Computed values

DFT-r2SCAN run on CsSbO3 (R-3) finished: nearest-neighbour bond length d(Sb–O) = 2.01 Å, nearest-neighbour bond length d(Cs–O) = 2.78 Å
r2SCAN+rVV10 run on VBaCsSe₄ (P2₁/m, monoclinic) finished: density-of-states mass of conduction electrons = 4.3 m₀, effective density of states at the conduction band edge at 300 K = 2.2e+20 cm⁻³, energy offset of the second conduction band from the first = 0.00 eV, mh = 1.1 m₀, hole density-of-states effective mass = 2.1 m₀, effective density of states in the valence band at 300 K = 7.4e+19 cm⁻³
DFT-r2SCAN run on IrKF₆ (R-3, rhombohedral) finished: magnitude of the Ir spin magnetic moment with spin-orbit coupling = 0.78 μB
DFT-r2SCAN run on RuInSr₂O₆ (P2₁/c, monoclinic) finished: number of electrons in occupied 2p states per O atom = 5.0, mean energy of the filled oxygen 2p states measured from the valence band edge = -2.58 eV
r2SCAN+rVV10 shifted to the HSE06 gap run on LaTlSe₂ (P6₃/mmc, hexagonal) finished: static index of refraction (electronic only) = 2.65, electronic dielectric constant = 7.00, refractive index n (λ = 589 nm) = 2.88, zero-frequency electronic birefringence Δn(0) = 0.024, 589 nm birefringence = 0.031, direct optical absorption onset E_onset at 1 μm⁻¹ = 3.08 eV
r2SCAN+U+rVV10 run on MoSeBr₃ (P2/c, monoclinic) finished: enthalpy of formation = -0.56 eV atom⁻¹
DFT-r2SCAN run on L21 InAu₂Tb finished: number of electrons in occupied 5d states per Tb atom = 2.3, occupied Tb 5d band centre relative to EF = -2.99 eV, number of electrons in occupied 5d states per Au atom = 9.6, occupied Au 5d band centre relative to EF = -4.83 eV, number of electrons in occupied 5s states per In atom = 1.3, occupied In 5s band centre relative to EF = -5.90 eV
DFT-r2SCAN run on IrV₂Ti₂ (I4/mmm, tetragonal) finished: theoretical density = 8.86 g/cm³
r2SCAN+rVV10 run on C₁₈H₁₆CoN₁₄O₂ (P-1, triclinic) finished: magnitude of CQ(O) = 8.56 MHz, position of the highest-frequency peak in the oxygen NQR spectrum = 2.36 MHz
r2SCAN+U shifted to the HSE06 gap run on Cr₂MgO₆ (Amm2, orthorhombic) finished: static index of refraction (electronic only) = 1.94, electronic dielectric constant = 3.77, refractive index n (λ = 589 nm) = 2.01, zero-frequency electronic birefringence Δn(0) = 0.247, 589 nm birefringence = 0.273, reciprocal dispersive power = 19
r2SCAN+rVV10 run on BiICl₄ (C2/c, monoclinic) finished: Vzz(Bi) = 10.5 ×10²¹ V/m², η of the EFG at Bi = 0.51, magnitude of CQ(Bi) = 108 MHz, position of the highest-frequency peak in the bismuth NQR spectrum = 17.5 MHz, Vzz(I) = 178 ×10²¹ V/m², η of the EFG at I = 0.02
DFT-r2SCAN run on GaPd₄La₂P₃ (P-4m2, tetragonal) finished: G = 44.3 GPa, Young's modulus E = 119 GPa, ν = 0.34, theoretical density = 7.89 g/cm³, bulk modulus −V(∂P/∂V) = 126 GPa, universal anisotropy index (5G_V/GR + KV/KR − 6) = 0.37